| crystal | space group | method | result |
|---|---|---|---|
| VSTe | R-3m | vdW-DF-cx | density of states within about 0.2 eV of the Fermi level 0.844 states/eV per atom; spin polarisation near the Fermi level 66.31 %; largest spin moment on one atom 1.238 μB |
| 3R-tantalum carbosulfide | No. 166 | LDA | volume 14.9 Å³/atom |